Computed values

Within GGA-PBEsol, Ba2HfTiO6 [Fm-3m] is found to have an energy of formation of -3.35 eV per atom.

Ga4PAs3 [R3m, #160] was studied in PBE+D3(BJ) (remark: doubtful: it includes the strain energy of another functional's geometry), where its energy of formation equals -0.32 eV per atom.

CaAl2Si2O8 [P-3c1] was studied in GGA-PBE, where its energy of formation equals -3.01 eV per atom. Experimentally, CaAl2Si2O8 (anorthite, P-1) has a formation enthalpy of -1013.3 kcal/mol (298 K).

NaLuHf2O6 [Pmm2, #25] was studied in GGA-PBE (remark: doubtful: it includes the strain energy of another functional's geometry), where its energy of formation equals -3.19 eV per atom.

Zr5CN4 [R-3m] was studied in GGA-PBE, where its energy of formation equals -1.61 eV per atom.

Within GGA-PBEsol, Ba2TiSnO6 [Fm-3m, #225] is found to have an energy of formation of -2.77 eV per atom.

Within GGA-PBE, Zr2Cr3Fe [Amm2] is found to have an energy of formation of -0.07 eV per atom.

CoPt2Cu [Pmmm, #47] was studied in GGA-PBE, where its energy of formation equals -0.11 eV per atom.

Within GGA-PBE, La2MnAlO6 [P4/mmm, #123] is found to have an energy of formation of -2.87 eV per atom.

Within SCAN, B20 RuGe [P213] (remark: doubtful: it includes the strain energy of another functional's geometry) is found to have an energy of formation of -0.32 eV per atom.

TaWTe8 [P422] was studied in GGA-PBE, where its energy of formation equals -0.09 eV per atom.

YGaAl2O6 [R32, #155] (R3 order with 25% unlike pairs) was studied in GGA-PBE, where its energy of formation equals -2.70 eV per atom.

Mg2Hg3Zn3S8 [P3m1, #156] was studied in GGA-PBE, where its energy of formation equals -0.67 eV per atom.

Within GGA-PBE, Nb5Ge3 [I4/mcm, #140] (remark: doubtful: it includes the strain energy of another functional's geometry) is found to have an energy of formation of -0.45 eV per atom.

Zn3GaN [Pm-3m, #221] was studied in LDA (remark: doubtful: it includes the strain energy of another functional's geometry), where its energy of formation equals 0.31 eV per atom.

Within r²SCAN, Ga12P6As3BiSb2 [P1] (remark: doubtful: it includes the strain energy of another functional's geometry) is found to have an energy of formation of -0.34 eV per atom.